First-principles data

compound & symmetry & theory & remark & ΔEf [eV/atom] \\
\hline
orthorhombic K3Na6AsP2 & Immm & LDA & - & -0.37 \\
Cu2GeO3 & Cc & MACE-MPA-0+D3(BJ) (machine-learned potential) & - & -0.99 \\
monoclinic Ni2AgAu intermetallic & P2/m & r²SCAN & - & 0.24 \\
hexagonal BaHSBr & P6_3mc & r2SCAN+D3(BJ)-ATM & - & -1.73 \\
orthorhombic CaZn2SiGe & Cmcm & PBEsol & doubtful: it relaxed to a cell whose proportions differ from the given one's by over 8% & -0.34 \\
RbSnInBr2Cl4 & C2 & PET-MAD-S 1.6 (machine-learned potential) & doubtful: it relaxed to a cell whose proportions differ from the given one's by over 8% & -1.45 \\
monoclinic ordered LaAl0.5In0.5O3 & P2_1/c & r²SCAN & - & -3.17 \\
Hf3TiCN3 & P4mm & BEEF-vdW & doubtful: it includes the strain energy of another functional's geometry & -1.51 \\
tetragonal Mg4AsSe2Cl & I4/mmm & r²SCAN & - & -1.32 \\
orthorhombic strontium lead tin oxide (SrPbSn2O6) & Imm2 & LDA & doubtful: it includes the strain energy of another functional's geometry & -2.20 \\
orthorhombic RuNiGaMg intermetallic & Pmmm & PET-OMat-S (machine-learned potential) & - & -0.25 \\
hexagonal NbPdGa intermetallic & P6_3/mmc & rSCAN & - & -0.48 \\